amorphous indium gallium oxide with an atomic In:Ga ratio of 1:5, O atom (bonded to 3 Ga; 3.37 Å from the defect) at an O vacancy holding two H (charge +2; as one H on metal and a hydroxyl; the missing O was bonded to 1 In and 3 Ga; nearest metals Ga at 1.9 Å, Ga at 2.2 Å, Ga at 2.3 Å, In at 2.5 Å and Ga at 3.6 Å) by LAK on r²SCAN geometries (remark: such values missed their lab check; a learned potential made the glass) => quadrupole coupling C_Q of ¹⁷O 5.61 MHz
coincidence interface of Rh(111) with Si-terminated 3C-SiC(111), 4:3 coincidence cell, rotation angle 30°, SiC strained by 0.7% and 0.7% by r²SCAN+rVV10 (remark: not checked against measurements; an idealized interface) => work of cleaving inside the Rh, leaving its interfacial layer attached 4.53 J/m²
dried amorphous SiO2, with strained, exposed Si and 1.4 free OH per nm², reaction PCl3 → PCl2* + Cl* (opening one of the surface's Si-O bonds), 1.45 nm² cell by HSE06-D3(BJ)//r²SCAN+rVV10 (remark: r2SCAN+rVV10 missed its lab check on barriers; one patch of a glass that a learned potential made; the slab has a lower form) => activation barrier (from the adsorbed state) 0.45 eV, transition-state energy (relative to the separated reactants) -0.27 eV
gaseous Sb(SiH3)3⁻, doublet, anion of: tris(silyl)antimony by ωB97X-D3(BJ) => zero-point energy 1.965 eV
cristobalite-like GeSe2 in I-42d, Mo on Ge's site by HSE06 => distance from the Mo atom to its nearest neighbour, Se (charge -2) 2.40 Å, displacement of the Mo atom from the lattice site (charge -2) 0.48 Å
the gas-phase dissociative ionization e⁻ + Bi(SH)2 → Bi(SH) + SH⁺ + 2 e⁻ by r²SCAN-D4//ωB97X-D3(BJ) (remark: not checked against measurements) => thermochemical threshold energy at 0 K 12.36 eV
amorphous In-Ga-Zn oxide (In:Ga:Zn = 2:1:2), H atom (of a hydroxyl; nearest O at 1.017 and 1.59 Å; its O has Zn at 1.91 Å (which has 4 O), Zn at 2.03 Å (4 O), In at 2.28 Å (6 O)) at interstitial H (charge -1; as a hydroxyl; nearest metals Zn at 2.4 Å, In at 2.5 Å, Zn at 2.7 Å, Zn at 2.7 Å and In at 2.9 Å) by HSE06 on r²SCAN geometries (remark: such values missed their lab check, which had only other elements; a learned potential made the glass; metals trap two of the electrons, and in HSE06 such forms are almost never as stable as charge +1; includes a lasting rearrangement of the glass) => quadrupole coupling C_Q of ²H 0.160 MHz, field-gradient asymmetry η 0.12
monoclinic ordered Ga$_{0.125}$Al$_{0.875}$N in Cm, Zr incorporated on the Al sublattice, atomically ordered alloy, substitution at the 4b Wyckoff site, 4 neighbouring N atoms, average site–N distance 1.89 Å by DD-RSH-CAM (remark: a charge may not be stable; a lower state may be missing; a further charge may be stable; this method missed its lab check) => lowest stable charge -2 e
epitaxial Mo strained to the in-plane lattice of Au(100), 2 ML coverage by r²SCAN+rVV10 => work function 4.38 eV, shortest distance from the first layer to substrate Au 2.85 Å, Bader charge per atom of the first layer 0.44 e, magnitude of the top layer's Hirshfeld spin moment per atom 0.00 μB, top layer's d-band centre relative to the Fermi level -0.20 eV
a-InGaZnO (In:Ga:Zn = 2:3:1), O atom (bonded to 1 In and 2 Ga; to 3 Ga without the defect; 2.52 Å from the defect) at interstitial H (charge -1; as H on metal; nearest metals Ga at 1.5 Å, Ga at 1.9 Å, Ga at 3.1 Å, Ga at 3.6 Å and In at 3.8 Å) by r2SCAN (remark: such values missed their lab check; a learned potential made the glass; usually not the lowest form at this charge; includes a lasting rearrangement of the glass) => quadrupole coupling C_Q of ¹⁷O 2.66 MHz, field-gradient asymmetry η 0.51
amorphous indium zinc oxide with an atomic In:Zn ratio of 2:1, O atom (bonded to 3 In and 1 Zn at 1.93 to 2.30 Å), pristine, quenched model 2 by LAK on r²SCAN geometries (remark: such values missed their lab check; a learned potential made the glass) => quadrupole coupling C_Q of ¹⁷O -2.04 MHz
gaseous Ru(C2H4)(CO)4, name: tetracarbonyl(ethylene)ruthenium by binary-encounter-Bethe (BEB) theory on Hartree-Fock orbitals with an ωB97M-V threshold (remark: not checked against measurements; Hartree-Fock's electronic state may differ from DFT's) => electron-impact ionization rate coefficient (Maxwellian electrons, kT = 2 eV) 5.2e-16 m³/s, electron-impact ionization rate coefficient (Maxwellian electrons, kT = 3 eV) 3.6e-15 m³/s, electron-impact ionization rate coefficient (Maxwellian electrons, kT = 5 eV) 2.2e-14 m³/s, electron-impact ionization rate coefficient (Maxwellian electrons, kT = 10 eV) 1.2e-13 m³/s
polar orthorhombic Hf$_{0.5}$Zr$_{0.5}$O$_2$ with Ce substituting for 6.25% of the cations, -3% biaxially strained (111) film, disorder represented by a single Hf$_{15}$Zr$_{15}$Ce$_2$O$_{64}$ SQS, concerted polarization flip via Pbcm as the oxygens pass between cations from one side of their plane to the other by r²SCAN+rVV10 => volume per cation site (at the transition state) 32.28 Å³, computed band gap (at the transition state) 2.37 eV
clean AlN(10$\bar{1}$0), P atom (bonded to 3 H, and to Al of the surface) of intact adsorbed PH3, θ = 1.08 nm⁻² by HSE06 ΔSCF on r²SCAN+rVV10 geometries (remark: its lab check passed, but had no case like this) => core-level P 2p3/2 binding energy (from the vacuum level of the adsorbate-free surface, calibrated to one measured line) 136.78 eV
reaction between adsorbed Rh(acac)2 and one oxygen adatom on Rh(211) yielding surface-bound Rh(CH$_3$C(O)CHC(CH$_2$)O)(acac) and OH species, acac: acetylacetonate by rev-vdW-DF2 (remark: this method puts whole depositions too far uphill) => reaction energy (each species adsorbed separately) -0.52 eV
4H-carborundum, Er incorporated on the Si sublattice, site 2a, first shell 4 × C at 1.88 Å on average, μ$_i$ = μ$_i$(elemental) by r²SCAN with HSE06 band edges (remark: not converged with the cell's size; the guest's 4f shell is frozen; not checked against measurements) => formation energy with Fermi level in mid gap 3.22 eV, most stable charge with Fermi level in mid gap -1 e
the gas-phase reaction MgCp(CF3) → MgCp + CF3 by a collision-limit estimate on ωB97M-V//PBE0-D3(BJ) (remark: not checked against measurements) => log10 of an upper bound on the high-pressure rate constant in s⁻¹ (200 °C) -16.1, log10 of an upper bound on the high-pressure rate constant in s⁻¹ (300 °C) -10.3, log10 of an upper bound on the high-pressure rate constant in s⁻¹ (400 °C) -6.1
amorphous In$_2$O$_3$, O atom (neighbours In at 2.03 Å (which has 4 O), In at 2.08 Å (6 O), In at 2.09 Å (5 O); 2.72 Å from the defect) at an O vacancy holding one H (charge +1; as H on metal; the missing O was bonded to 4 In; nearest metals In at 2.0 Å, In at 2.1 Å, In at 2.4 Å, In at 2.4 Å and In at 3.7 Å) by LAK ΔSCF on r²SCAN geometries (remark: not checked against measurements; a learned potential made the glass; without the cell's charged background, about 0.2 eV higher per unit of positive charge) => core-level O 1s binding-energy shift (relative to its element's mean in the defect-free film) 0.14 eV
aqueous cleavage of the Si-O bond of Si(OH)3-OAl(OH)3⁻ (a cluster model of a silicate of Al) by H3PO4, 3 additional explicit water molecules, 1 M etchant, associative mechanism by PBE0-D3(BJ)/SMD//B3LYP-D4 (remark: this method missed its lab check; includes the metal's uptake of water; the metal may hold too few waters; forms with a further bridge, which can be much lower, were left out) => Gibbs energy of the product complex relative to the separated reactants (25 °C) -15.5 kJ/mol
Σ11(332) [1$\bar{1}$0]-axis symmetric tilt boundary in face-centered cubic silver by r2SCAN => shortest Ag-Ag distance 2.71 Å
the gas-phase dissociation GaCl(NH2) → GaCl + NH2 by r²SCAN-D4//ωB97X-D3(BJ) (remark: not checked against measurements) => bond dissociation energy at 0 K 1.41 eV
tetragonal AlTiN$_2$ in I4$_1$/amd, vacancy-assisted Co migration, ordered compound, not a random alloy, X_N–V_N pair (X = migrating atom) by optB86b-vdW on r²SCAN geometries (remark: the same calculation in r2SCAN missed its lab check; a lower path may be missing; diffusion in real samples may be far faster) => activation energy of diffusion with equilibrium vacancies (against N2) 6.35 eV
near-interface Si dangling bond with three N back-bonds at Si$_3$N$_4$/GaN(1$\bar{1}$00), 5.0 Å into the amorphous Si3N4 from interface 2, total charge 0, reaction: Si• + H2 → Si-H + H by r²SCAN + transition-state theory with a kT/h prefactor (remark: one path at one site in one model; the released atom ends up bonded, not free; an end point may not be fully relaxed; the bonds that change differ from those named; more than one step, with one saddle converged; not checked against measurements) => log10 of the zero-point-corrected forward rate per second (at 125 °C) 9.7, log10 of the zero-point-corrected forward rate per second (at 400 °C) 11.3
the aqueous cleavage of the Si-Si bond of SiH2(OH)-SiF3 (a cluster model of silicon) by water, 3 further explicit waters, in pure water, an alternative to the lowest path found, associative path by r²SCAN-D4/SMD//B3LYP-D4 (remark: this method missed its lab check; the vibrations don't confirm a saddle) => Gibbs energy barrier at 25 °C (largest rise from the reactants or any minimum reached first) 58.9 kJ/mol